First-principles data

## the reaction CH3C(CH)CH2* → CH2C(CH)CH2* + H* on Ru(10-15)
harmonic transition-state theory on RPBE//rev-vdW-DF2 results
log10 of the forward rate constant in s⁻¹ (200 °C): 10.2
log10 of the forward rate constant in s⁻¹ (300 °C): 10.6
log10 of the forward rate constant in s⁻¹ (400 °C): 10.9
log10 of the backward rate constant in s⁻¹ (300 °C, per site at unit coverages): 6.6

## CH3C(CH)CH2* → CH3C(C)CH2* + H* on the Al-terminated Al3Ta(110) surface
harmonic transition-state theory on rev-vdW-DF2 results
remark: this method missed its lab check on barriers
log10 of the forward rate constant in s⁻¹ (200 °C): 6.1
log10 of the forward rate constant in s⁻¹ (300 °C): 7.4
log10 of the forward rate constant in s⁻¹ (400 °C): 8.2
log10 of the backward rate constant in s⁻¹ (300 °C, per site at unit coverages): 9.8

## formation of cyclo[CH2CH2CH2CH2CH]* and H* from cyclo[CH2CH2CH2CH2CH2]* on the Ir(211) facet
harmonic transition-state theory on RPBE//rev-vdW-DF2 results
remark: the reactant is unbound in this method, so this means little
log10 of the forward rate constant in s⁻¹ (200 °C): 5.9
log10 of the forward rate constant in s⁻¹ (300 °C): 6.9
log10 of the forward rate constant in s⁻¹ (400 °C): 7.6

## the reaction CH3O* → HCHO* + H* on Al/Ir-terminated IrAl(110)
harmonic transition-state theory on r2SCAN+rVV10//rev-vdW-DF2 results
remark: the same calculation in rev-vdW-DF2 missed its lab check on barriers
log10 of the forward rate constant in s⁻¹ (200 °C): 4.5
log10 of the forward rate constant in s⁻¹ (300 °C): 5.9
log10 of the forward rate constant in s⁻¹ (400 °C): 6.9
log10 of the backward rate constant in s⁻¹ (300 °C, per site at unit coverages): 4.7

## reaction Ti(Cp)* → Ti* + (Cp)* on Si/Ti-terminated C54-TiSi2(131) (axes a < b < c)
harmonic transition-state theory on RPBE//rev-vdW-DF2 results
remark: a much lower path may exist
log10 of the forward rate constant in s⁻¹ (200 °C): -6.2
log10 of the forward rate constant in s⁻¹ (300 °C): -2.8
log10 of the forward rate constant in s⁻¹ (400 °C): -0.4
log10 of the backward rate constant in s⁻¹ (300 °C, per site at unit coverages): 5.4

## reaction Ru(C6H6)(chd)* → Ru(cyclo[CH2CHCHCHCHCH])(C6H6)* + H* on Al-terminated RuAl(100), chd: 1,3-cyclohexadiene
harmonic transition-state theory on r2SCAN+rVV10//rev-vdW-DF2 results
remark: the same calculation in rev-vdW-DF2 missed its lab check on barriers; the barrier may be too low, as DFT didn't follow the whole path
log10 of the forward rate constant in s⁻¹ (200 °C): 2.9
log10 of the forward rate constant in s⁻¹ (300 °C): 4.5
log10 of the forward rate constant in s⁻¹ (400 °C): 5.5
log10 of the backward rate constant in s⁻¹ (300 °C, per site at unit coverages): -3.3
log10 of the reaction probability per collision from the gas (300 °C): -7.3

## acac(ads) + H2O(ads) → Hacac(ads) + OH(ads) on Rh(211), Hacac: acetylacetone (enol), acac: acetylacetonate
harmonic transition-state theory on optB88-vdW//rev-vdW-DF2 results
remark: the same calculation in rev-vdW-DF2 missed its lab check on barriers
log10 of the forward rate constant in s⁻¹ (200 °C, per site at unit coverages): 10.0
log10 of the forward rate constant in s⁻¹ (300 °C, per site at unit coverages): 10.3
log10 of the forward rate constant in s⁻¹ (400 °C, per site at unit coverages): 10.5
log10 of the backward rate constant in s⁻¹ (300 °C, per site at unit coverages): 10.3

## the reaction NH2* → NH* + H* on Si-terminated hexagonal MoSi2(10-11)
harmonic transition-state theory on rev-vdW-DF2 results
remark: this method missed its lab check on barriers
log10 of the forward rate constant in s⁻¹ (200 °C): 1.0
log10 of the forward rate constant in s⁻¹ (300 °C): 3.2
log10 of the forward rate constant in s⁻¹ (400 °C): 4.7
log10 of the backward rate constant in s⁻¹ (300 °C, per site at unit coverages): 3.3

## the reaction Ni(dmap)2* → Ni(dmap)* + dmap* on Al/Ni-terminated NiAl(110), dmap: 1-dimethylamino-2-propoxide
harmonic transition-state theory on optB88-vdW//rev-vdW-DF2 results
remark: the same calculation in rev-vdW-DF2 missed its lab check on barriers; the barrier may be far too high, as the path may not begin at the reactant's lowest pose; DFT didn't follow the whole path
log10 of the forward rate constant in s⁻¹ (200 °C): 3.9
log10 of the forward rate constant in s⁻¹ (300 °C): 5.3
log10 of the forward rate constant in s⁻¹ (400 °C): 6.3
log10 of the backward rate constant in s⁻¹ (300 °C, per site at unit coverages): -6.0
log10 of the reaction probability per collision from the gas (300 °C): 0.0

## elementary step IrF* + H* → HF* + Ir* on IrSi(011) with Si termination (axis order b < a < c)
harmonic transition-state theory on r2SCAN+rVV10//rev-vdW-DF2 results
remark: the same calculation in rev-vdW-DF2 missed its lab check on barriers; the saddle is only one stage's, and another may be higher; DFT didn't follow the whole path
log10 of the forward rate constant in s⁻¹ (200 °C, per site at unit coverages): 4.6
log10 of the forward rate constant in s⁻¹ (300 °C, per site at unit coverages): 5.9
log10 of the forward rate constant in s⁻¹ (400 °C, per site at unit coverages): 6.9
log10 of the backward rate constant in s⁻¹ (300 °C, per site at unit coverages): 12.5

## the reaction MoH2Cp2* → MoH2(Cp)* + (Cp)* on Mo(110) precovered with 1.1 (Cp) per nm², 1.75 nm² cell
harmonic transition-state theory on optB88-vdW//rev-vdW-DF2 results
remark: the same calculation in rev-vdW-DF2 missed its lab check on clean surfaces' barriers; it may split as it lands; the barrier may be far too high, as the path may not begin at the reactant's lowest pose; may be too fast, as any rise to the separated fragments isn't counted
log10 of the forward rate constant in s⁻¹ (200 °C): 8.2
log10 of the forward rate constant in s⁻¹ (300 °C): 9.1
log10 of the forward rate constant in s⁻¹ (400 °C): 9.7

## SiI3N(CH3)2* → SiI2N(CH3)2* + I* on the Si-terminated NbSi2(10-12) surface
harmonic transition-state theory on RPBE//rev-vdW-DF2 results
remark: further bonds break past the saddle; the reactant is unbound in this method, so this means little
log10 of the forward rate constant in s⁻¹ (200 °C): 11.2
log10 of the forward rate constant in s⁻¹ (300 °C): 11.4
log10 of the forward rate constant in s⁻¹ (400 °C): 11.5